Calculated properties

Within MS-PBEl, ScZnGaAl (space group Pmmm) is found to have a DOS near EF (about ±0.2 eV) of 0.290 states/eV per atom and a Fermi velocity averaged over the Fermi surface of 8.002 10⁵ m/s.
full-Heusler LuPd2Sn (shear strain of +1.5% between the [001] and [110] directions) was studied in r2SCAN, where its DOS near EF (about ±0.2 eV) equals 0.409 states/eV per atom, its Fermi velocity averaged over the Fermi surface equals 6.092 10⁵ m/s, its free-carrier plasma energy averaged over all directions equals 4.939 eV, its orientationally averaged ρλ figure of merit equals 13.57 10⁻¹⁶ Ω m², its strain energy equals 0.504 meV per atom and its τ_shear equals 0.599 GPa.
WVS3Se (space group P3m1) (under biaxial strain of +1.5% in the (0001) plane) was studied in r2SCAN+D3(BJ), where its DOS near EF (about ±0.2 eV) equals 0.244 states/eV per atom, its spin polarisation near the Fermi level equals -39.97 %, its largest atomic spin magnetic moment equals 1.023 μB, its strain energy equals 6.224 meV per atom and its half-trace of the in-plane stress tensor (compression negative) equals 3.386 GPa.
Within r2SCAN-L, Ag3Sb (space group Pmmn) is found to have a DOS near EF (about ±0.2 eV) of 0.206 states/eV per atom.
CaCuSn (space group P4/nmm) was studied in r2SCAN-L, where its DOS near EF (about ±0.2 eV) equals 0.532 states/eV per atom.
Ni3In (space group P6_3/mmc) (-2.4% strain along the [1-100] axis, no transverse cell relaxation) was studied in WC, where its DOS near EF (about ±0.2 eV) equals 1.116 states/eV per atom, its spin polarisation near the Fermi level equals -38.72 % and its largest atomic spin magnetic moment equals 0.191 μB.
MgRhCu2 (space group P4/mmm) was studied in SCAN, where its DOS near EF (about ±0.2 eV) equals 0.517 states/eV per atom and its Fermi velocity averaged over the Fermi surface equals 4.816 10⁵ m/s.
Within r2SCAN, Hf4Zr (space group I4/m) is found to have a DOS near EF (about ±0.2 eV) of 1.332 states/eV per atom, a free-carrier plasma energy averaged over all directions of 4.845 eV, a Drude ħω_p (ab-plane component) of 5.020 eV, an intraband plasma frequency ωp (E ∥ c) of 4.474 eV, an orientationally averaged ρλ figure of merit of 8.952 10⁻¹⁶ Ω m² and a ρλ perpendicular to the c-axis of 8.548 10⁻¹⁶ Ω m².
Within HSE06, BaPt3 (space group R-3m) is found to have a DOS near EF (about ±0.2 eV) of 0.391 states/eV per atom.
ZrSn2Se4Te2 (space group P3m1) (+1.5% biaxial strain parallel to (0001), zero out-of-plane strain) was studied in LDA, where its DOS near EF (about ±0.2 eV) equals 0.180 states/eV per atom, its strain energy equals 4.400 meV per atom and its half-trace of the in-plane stress tensor (compression negative) equals 1.730 GPa.
Within r2SCAN, InCu3O2 (space group R-3m) (external pressure of 15 GPa) is found to have a DOS near EF (about ±0.2 eV) of 0.134 states/eV per atom, a free-carrier plasma energy averaged over all directions of 2.865 eV, a Drude ħω_p (ab-plane component) of 3.207 eV, an intraband plasma frequency ωp (E ∥ c) of 2.014 eV, an orientationally averaged ρλ figure of merit of 36.52 10⁻¹⁶ Ω m² and a ρλ perpendicular to the c-axis of 29.97 10⁻¹⁶ Ω m².
Within LDA, TaCo2B2 (space group I4/mmm) (-1.5% biaxial strain in the (110) plane) is found to have a DOS near EF (about ±0.2 eV) of 0.559 states/eV per atom.
Ta2Co3Cu (space group R-3m) was studied in r2SCAN+rVV10, where its DOS near EF (about ±0.2 eV) equals 0.886 states/eV per atom.
BaLaPt2Zn2 (space group P-3m1) was studied in PBEsol+SOC (remark: doubtful), where its DOS near EF (about ±0.2 eV) equals 0.555 states/eV per atom.
Within HSE06, CaAg2Ga3 (space group P6/mmm) (remark: doubtful: the k-mesh, or the interpolation on it, may be too coarse) is found to have a DOS near EF (about ±0.2 eV) of 0.289 states/eV per atom.
NiCuTe (space group F-43m) (-3% biaxial strain in the (001) plane) was studied in r2SCAN+SOC, where its DOS near EF (about ±0.2 eV) equals 0.503 states/eV per atom, its Fermi velocity averaged over the Fermi surface equals 5.791 10⁵ m/s, its strain energy equals 7.110 meV per atom and its half-trace of the in-plane stress tensor (compression negative) equals -2.067 GPa.
Within r2SCAN, Ti3AuN (space group P6_3/mmc) is found to have a DOS near EF (about ±0.2 eV) of 0.800 states/eV per atom.
Within LDA, NbMnPt2 (space group I4/mmm) (remark: not the ground state) is found to have a DOS near EF (about ±0.2 eV) of 0.685 states/eV per atom, a Fermi velocity averaged over the Fermi surface of 4.069 10⁵ m/s, a spin polarisation near the Fermi level of -23.15 % and a largest atomic spin magnetic moment of 2.809 μB.
D022 tantalum trialuminide was studied in BEEF-vdW, where its DOS near EF (about ±0.2 eV) equals 0.172 states/eV per atom and its Fermi velocity averaged over the Fermi surface equals 3.222 10⁵ m/s.
Zr6GaSi (space group Pm-3) (on the lattice of Nb6GaSi) was studied in LDA, where its DOS near EF (about ±0.2 eV) equals 1.184 states/eV per atom.
Nb3Pd2 (space group I4/mmm) was studied in LDA, where its DOS near EF (about ±0.2 eV) equals 0.763 states/eV per atom.
CaLuS2 (space group P4/mmm) (at the lattice parameters of CaLaS2) was studied in r2SCAN, where its DOS near EF (about ±0.2 eV) equals 0.327 states/eV per atom and its Fermi velocity averaged over the Fermi surface equals 7.110 10⁵ m/s.
Within LAK, HfZrRu2Sb2 (space group P-4m2) (uniaxial strain ε = -1.2% along [110]) is found to have a DOS near EF (about ±0.2 eV) of 1.265 states/eV per atom, a strain energy of 1.450 meV per atom and a tension-positive uniaxial stress of -1.832 GPa.
Within r2SCAN+rVV10, Ag4Pd4Ge (space group I4/mmm) is found to have a DOS near EF (about ±0.2 eV) of 0.379 states/eV per atom.
Within PBEsol, La3AuN3 (space group P4/mmm) is found to have a DOS near EF (about ±0.2 eV) of 0.260 states/eV per atom, a GH of 67.15 GPa, a polycrystalline Young's modulus (Hill) of 171.8 GPa, a stiffness matrix element C11 of 201.2 GPa, a stiffness matrix element C12 of 91.06 GPa and a stiffness matrix element C13 of 72.06 GPa.
ZnAl3 (space group P-6m2) was studied in PBEsol, where its DOS near EF (about ±0.2 eV) equals 0.418 states/eV per atom, its Fermi velocity averaged over the Fermi surface equals 10.53 10⁵ m/s, its GH equals 20.29 GPa, its polycrystalline Young's modulus (Hill) equals 56.10 GPa, its stiffness matrix element C11 equals 123.1 GPa and its stiffness matrix element C12 equals 65.24 GPa.
Within optB88-vdW, Nb3N (space group P-6m2) is found to have a DOS near EF (about ±0.2 eV) of 0.746 states/eV per atom and a Fermi velocity averaged over the Fermi surface of 3.930 10⁵ m/s.
Within r2SCAN, CaNiCuSi2 (space group I-4m2) is found to have a DOS near EF (about ±0.2 eV) of 0.473 states/eV per atom.
Within PBEsol, HfTiHg (space group P4/nmm) (at the lattice parameters of HfTiAg) is found to have a DOS near EF (about ±0.2 eV) of 1.014 states/eV per atom.
Within revTPSS, YAuAgAl (space group F-43m) is found to have a DOS near EF (about ±0.2 eV) of 0.374 states/eV per atom and a Fermi velocity averaged over the Fermi surface of 6.898 10⁵ m/s.
MnP-type NiSi (space group Pnma) (-3% uniaxial strain along [001]) was studied in LDA, where its DOS near EF (about ±0.2 eV) equals 0.221 states/eV per atom, its strain energy equals 4.946 meV per atom and its tension-positive uniaxial stress equals -4.846 GPa.
MgRh2In (space group Fm-3m) (at the lattice parameters of MgNi2In) was studied in r2SCAN+rVV10, where its DOS near EF (about ±0.2 eV) equals 0.281 states/eV per atom, its Fermi velocity averaged over the Fermi surface equals 7.974 10⁵ m/s, its free-carrier plasma energy averaged over all directions equals 5.996 eV and its orientationally averaged ρλ figure of merit equals 11.87 10⁻¹⁶ Ω m².